Simulation summary

With transition-state theory on r2SCAN+rVV10, we obtain for the reaction [C2H3O2]* + HfI4 → I* + [C2H3O2]HfI3* at a full inhibitor layer of acetic acid (bound by AcOH → C2H3O2* + ½ H2; 6.7 per nm²) on clean (111) surface of copper (1.48 nm² cell, gas at 10 Pa) (remark: not checked against measurements; a product has no bond to the surface, and might desorb; from a constrained structure, not a true saddle; the top may be a constrained point on the way into the layer; with estimated vibrations) a base-10 logarithm of the per-site net rate in s⁻¹ at 150 °C, assuming no competing reactions of 0.5, a base-10 logarithm of the per-site net rate in s⁻¹ at 250 °C, assuming no competing reactions of 0.1 and a base-10 logarithm of the per-site net rate in s⁻¹ at 350 °C, assuming no competing reactions of -0.4.
With transition-state theory on rev-vdW-DF2//r2SCAN+rVV10, we obtain for the reaction AsH3 → AsH2* + H* on Ge(100)-(2×1), with one H on each dimer atom (1.28 nm² cell, gas at 10 Pa) (remark: this method missed its lab check on sticking probabilities; with estimated vibrations) a log10(k/s⁻¹) from the adsorbed state at 250 °C of -5.2.
With transition-state theory on ωB97M-V//r2SCAN+rVV10, we obtain for HfCl4 adsorbed on a full inhibitor layer of trimethoxy(propyl)silane (bound by Si(nPr)(OMe)3 + H* → SiC5H13O2* + CH4O; 2.0 per nm²), less one molecule per cell, on a-WO3 with 4.1 OH/nm² (W native oxide model) (1.46 nm² cell, gas at 10 Pa) (remark: not checked against measurements; one patch of a glass that a learned potential made; with estimated vibrations) a log10 of the equilibrium fractional coverage by the intact molecule at 250 °C, ignoring reactions of 0.0.
With transition-state theory on optB88-vdW//r2SCAN+rVV10, we obtain for the reaction WCl5 → WCl4* + Cl* on clean (110) surface of molybdenum (1.12 nm² cell, gas at 10 Pa) (remark: r2SCAN+rVV10 missed its lab check on sticking probabilities; a lower path may exist; a structure isn't fully relaxed; with estimated vibrations) a base-10 logarithm of the per-site net rate in s⁻¹ at 150 °C, assuming no competing reactions of 4.1, a base-10 logarithm of the per-site net rate in s⁻¹ at 250 °C, assuming no competing reactions of 4.1, a base-10 logarithm of the per-site net rate in s⁻¹ at 350 °C, assuming no competing reactions of 4.0 and a base-10 logarithm of the per-site net rate in s⁻¹ at 450 °C, assuming no competing reactions of 4.0.
With optB88-vdW//r2SCAN+rVV10, we obtain for the reaction O-[C5H10F3Si]* + MoO2Cl2 → O-MoOCl2(O[C5H10F3Si])* at a full inhibitor layer of (dimethylamino)dimethyl(3,3,3-trifluoropropyl)silane (bound by SiMe2(C2H4CF3)(NMe2) + H* → SiC5H10F3* + C2H7N; 1.8 per nm²) on non-crystalline Al2O3 with 7.2 surface OH groups per square nanometer (1.11 nm² cell) (remark: not checked against measurements; one patch of a glass that a learned potential made; the slab has a lower form) an apparent barrier (transition state vs. separated reactants) of 0.55 eV, an activation barrier from the adsorbed state of 1.11 eV and a reaction energy to the adsorbed products, relative to the separated reactants of -0.62 eV.
With r2SCAN+rVV10, we obtain for the reaction ZrCp(NMe2)3 → Zr(C5H5)(NMe2)2* + NMe2* (ZrCp(NMe2)3 = (cyclopentadienyl)tris(dimethylamido)zirconium) at a full inhibitor layer of (dimethylamino)trimethylsilane (bound by SiMe3(NMe2) → SiC5H14N* + ½ H2; 2.0 per nm²) on clean (110) surface of tungsten (1.48 nm² cell) (remark: an unconfirmed saddle; the inhibitors move aside, over an unknown barrier) a Zr–N distance between the reacting atoms in the transition state of 3.00 angstrom and a N–W distance between the reacting atoms in the transition state of 2.35 angstrom.
With transition-state theory on optB88-vdW//r2SCAN+rVV10, we obtain for the reaction [C4H9S]* + InMe3 → Me* + [C4H9S]InMe2 (InMe3 = trimethylindium) at a full inhibitor layer of butanethiol (bound by BuSH → C4H9S* + ½ H2; 5.6 per nm²) on bare TiN(100) surface (1.78 nm² cell, gas at 10 Pa) (remark: not checked against measurements; from a constrained structure, not a true saddle; its electronic state is in doubt; the constraint may raise the top; the reference layer relaxed to a lower form; with estimated vibrations) an Arrhenius activation energy of the surface reaction starting from the adsorbed state at 250 °C of 2.09 eV and a log10(k/s⁻¹) from the adsorbed state at 250 °C of -9.0.
With r2SCAN+rVV10, we obtain for the reaction C4H9S* + H2 → BuSH + H* at a full inhibitor layer of butanethiol (bound by BuSH → C4H9S* + H*; 5.1 per nm²) on bare TiSi2 (C54) (001) (1.57 nm² cell) (remark: this method missed its lab check on layers' densities and losses; the slab has a lower form) a reaction energy to the adsorbed products, relative to the separated reactants of 0.39 eV, a ΔE_rxn (separated reactants → separated products) of 1.83 eV and an E_des of the gaseous product of 1.44 eV.
With transition-state theory on ωB97M-V//r2SCAN+rVV10, we obtain for the reaction [C4H9S]* + HfCpCl3 → Cl* + [C4H9S]Hf(C5H5)Cl2 (HfCpCl3 = trichloro(cyclopentadienyl)hafnium) at a full inhibitor layer of butanethiol (bound by BuSH + OH* → C4H9S* + H2O; 3.3 per nm²), less one molecule per cell, on non-crystalline HfO2 with 6.7 surface OH groups per square nanometer (1.19 nm² cell, gas at 10 Pa) (remark: not checked against measurements; an unconfirmed saddle; one patch of a glass that a learned potential made; with estimated vibrations) a base-10 logarithm of the per-site net rate in s⁻¹ at 150 °C, assuming no competing reactions of -7.8, a base-10 logarithm of the per-site net rate in s⁻¹ at 250 °C, assuming no competing reactions of -2.6 and a base-10 logarithm of the per-site net rate in s⁻¹ at 350 °C, assuming no competing reactions of -0.3.
Calculations on the reaction [C8H18O3P]H* + HfCp(NMe2)3 → [C8H18O3P]Hf(C5H5)(NMe2)2* + HNMe2 (HfCp(NMe2)3 = (cyclopentadienyl)tris(dimethylamido)hafnium) at a full inhibitor layer of octylphosphonic acid (bound by OctPO3H2 → PC8H18O3* + ½ H2; 5.7 per nm²) on clean (0001) surface of ruthenium (1.57 nm² cell) with rev-vdW-DF2//r2SCAN+rVV10 (remark: not checked against measurements; a lower path may exist; a structure isn't fully relaxed; an inhibitor lifts off the surface, over an unknown barrier; from a constrained structure, not a true saddle) yield an apparent barrier (transition state vs. separated reactants) of 11.49 eV and an activation barrier from the adsorbed state of 11.92 eV.
With optB88-vdW//r2SCAN+rVV10, we obtain for methoxo(methyl)bis(methylcyclopentadienyl)hafnium adsorbed on NH2-terminated α-cristobalite SiO2(101) (4.9 NH2/nm²) (1.63 nm² cell) (remark: not checked against measurements; the slab has a lower form; the surface is metastable, as it has a lower form) an E_ads of the molecule (negative = bound) of -1.15 eV.
With optB88-vdW//r2SCAN+rVV10, we obtain for the reaction Ru(dmbd)(CO)2* + H2 → Ru(dmbd)(CO)(H2)* + CO on hydroxylated monoclinic ZrO2(-111), with 4.5 bridging OH per nm², carrying the product of Ru(dmbd)(CO)3 → Ru(dmbd)(CO)2* + CO (1.33 nm² cell) (remark: not checked against measurements) an activation barrier from the adsorbed state of 1.73 eV, an apparent barrier (transition state vs. separated reactants) of 1.53 eV, a reaction energy to the adsorbed products, relative to the separated reactants of 1.27 eV, a ΔE_rxn (separated reactants → separated products) of 1.41 eV and an E_des of the gaseous product of 0.14 eV.